Simulation summary

When gaseous HfH3 (name: hafnium trihydride) is calculated with PBE0-D3(BJ)//ωB97X-D3(BJ) (remark: not checked against measurements), the vertical ionization energy is 7.78 eV, the adiabatic ionization energy is 7.35 eV and the vertical electron affinity is 0.42 eV. When gaseous Ti(MeCp)F3 (name: trifluoro(methylcyclopentadienyl)titanium) is calculated with ωB97M-V//ωB97X-D3(BJ) (remark: not checked against measurements), the vertical ionization energy is 9.57 eV, the adiabatic ionization energy is 9.01 eV, the vertical electron affinity is 0.49 eV, the adiabatic electron affinity is 1.32 eV and the anion vertical detachment energy is 1.92 eV. We ran r2SCAN-D4//ωB97X-D3(BJ) on gaseous SiCl3(OPh) (name: trichloro(phenoxy)silane) (remark: not checked against measurements) and found that its vertical ionization energy is 8.96 eV, its adiabatic ionization energy is 8.39 eV, its adiabatic electron affinity is 0.72 eV and its anion vertical detachment energy is 2.75 eV. We ran B2GP-PLYP-D3(BJ)//ωB97X-D3(BJ) on gaseous Ge(NH2) (name: amidogermanium) (remark: not checked against measurements) and found that its vertical ionization energy is 6.85 eV, its adiabatic ionization energy is 6.81 eV, its adiabatic electron affinity is 0.16 eV and its anion vertical detachment energy is 0.46 eV. We ran PBE0-D3(BJ)//ωB97X-D3(BJ) on gaseous Hf(NEtMe)3 (name: tris(ethylmethylamido)hafnium) (remark: not checked against measurements) and found that its vertical ionization energy is 5.31 eV and its adiabatic ionization energy (the cation is rearranged) is 4.81 eV. When gaseous AsH2(tBu) (name: (tert-butyl)arsine) is calculated with B2GP-PLYP-D3(BJ)//ωB97X-D3(BJ), the vertical ionization energy is 9.05 eV and the adiabatic ionization energy is 8.46 eV. We ran r2SCAN-D4//ωB97X-D3(BJ) on gaseous SeH(OEt) (name: ethoxohydridoselenium) (remark: not checked against measurements) and found that its vertical ionization energy is 8.96 eV, its adiabatic electron affinity is 0.86 eV and its anion vertical detachment energy is 2.21 eV. We ran B2GP-PLYP-D3(BJ)//ωB97X-D3(BJ) on gaseous AlClBr (name: bromochloroaluminium) (remark: not checked against measurements) and found that its vertical ionization energy is 8.63 eV, its vertical electron affinity is 1.80 eV, its adiabatic electron affinity is 2.33 eV and its anion vertical detachment energy is 2.84 eV. We ran B2GP-PLYP-D3(BJ)//ωB97X-D3(BJ) on gaseous SnMe(NMe2)3 (name: tris(dimethylamido)(methyl)tin) (remark: not checked against measurements) and found that its vertical ionization energy is 7.31 eV, its adiabatic ionization energy is 6.98 eV, its adiabatic electron affinity is 0.01 eV and its anion vertical detachment energy is 1.42 eV. When gaseous In(AsH3) (name: (arsine)indium) is calculated with CCSD(T)//ωB97X-D3(BJ) (remark: not checked against measurements), the vertical ionization energy is 5.30 eV, the adiabatic ionization energy is 5.21 eV, the vertical electron affinity is 0.34 eV, the adiabatic electron affinity is 0.44 eV and the anion vertical detachment energy is 0.45 eV. We ran ωB97M-V//ωB97X-D3(BJ) on gaseous GeF(NH2) (name: amidofluorogermanium) (remark: not checked against measurements) and found that its vertical ionization energy is 10.40 eV, its adiabatic ionization energy is 9.62 eV, its adiabatic electron affinity is 0.09 eV and its anion vertical detachment energy is 0.78 eV. We ran ωB97M-V//ωB97X-D3(BJ) on gaseous Sb(OMe) (name: methoxoantimony) (remark: not checked against measurements) and found that its vertical ionization energy is 7.87 eV, its adiabatic ionization energy is 7.69 eV, its vertical electron affinity is 1.06 eV, its adiabatic electron affinity is 1.18 eV and its anion vertical detachment energy is 1.23 eV. When gaseous NbCl5(PH3) (name: pentachloro(phosphine)niobium) is calculated with ωB97M-V//ωB97X-D3(BJ) (remark: not checked against measurements), the vertical ionization energy is 10.43 eV, the vertical electron affinity is 2.82 eV, the adiabatic electron affinity is 3.23 eV and the anion vertical detachment energy is 3.50 eV. When gaseous C2H2 (name: acetylene) is calculated with PBE0-D3(BJ)//ωB97X-D3(BJ), the vertical ionization energy is 11.29 eV and the adiabatic ionization energy is 11.15 eV. When gaseous CCl4 (name: carbon tetrachloride) is calculated with PBE0-D3(BJ)//ωB97X-D3(BJ), the vertical ionization energy is 11.09 eV. We ran r2SCAN-D4//ωB97X-D3(BJ) on gaseous In(O)H (name: hydridooxoindium) (remark: not checked against measurements) and found that its vertical ionization energy is 9.27 eV, its adiabatic ionization energy is 9.02 eV, its adiabatic electron affinity is 1.04 eV and its anion vertical detachment energy is 1.90 eV. When gaseous AlMe3 (name: trimethylaluminium (TMA)) is calculated with r2SCAN-D4//ωB97X-D3(BJ) (remark: this method's mean absolute error is over its lab check's limit), the vertical ionization energy is 9.36 eV. When gaseous TeBr (name: tellurium monobromide) is calculated with CCSD(T)//ωB97X-D3(BJ) (remark: not checked against measurements), the vertical ionization energy is 8.68 eV, the adiabatic ionization energy is 8.67 eV, the vertical electron affinity is 2.20 eV, the adiabatic electron affinity is 2.35 eV and the anion vertical detachment energy is 2.37 eV. We ran B2GP-PLYP-D3(BJ)//ωB97X-D3(BJ) on gaseous P(NH2)3 (name: triaminophosphine) (remark: not checked against measurements) and found that its vertical ionization energy is 8.38 eV and its adiabatic ionization energy is 7.43 eV. When gaseous ZrF4(OH2) (name: aquatetrafluorozirconium) is calculated with ωB97M-V//ωB97X-D3(BJ) (remark: not checked against measurements; probably too low, as the hole spreads too widely), the vertical ionization energy is 13.79 eV. We ran r2SCAN-D4//ωB97X-D3(BJ) on gaseous RhCl(PF3) (name: chloro(trifluorophosphine)rhodium) (remark: not checked against measurements; a ground state's spin is unsure) and found that its vertical ionization energy is 9.54 eV, its adiabatic ionization energy is 8.65 eV, its vertical electron affinity is 2.59 eV and its adiabatic electron affinity is 2.98 eV. We ran PBE0-D3(BJ)//ωB97X-D3(BJ) on gaseous GaH2(PH3) (name: dihydrido(phosphine)gallium) (remark: not checked against measurements) and found that its vertical ionization energy is 6.76 eV, its adiabatic ionization energy is 5.96 eV, its vertical electron affinity is 0.45 eV, its adiabatic electron affinity is 0.94 eV and its anion vertical detachment energy is 1.30 eV. We ran CCSD(T)//ωB97X-D3(BJ) on gaseous TeF2 (name: tellurium difluoride) (remark: not checked against measurements) and found that its vertical ionization energy is 9.32 eV, its adiabatic ionization energy is 9.23 eV, its vertical electron affinity is 0.69 eV and its anion vertical detachment energy is 3.10 eV. We ran PBE0-D3(BJ)//ωB97X-D3(BJ) on gaseous InMe2(Me-amd) (name: (N,N'-dimethylacetamidinato)dimethylindium) (remark: not checked against measurements) and found that its vertical ionization energy is 7.38 eV and its adiabatic ionization energy is 7.01 eV.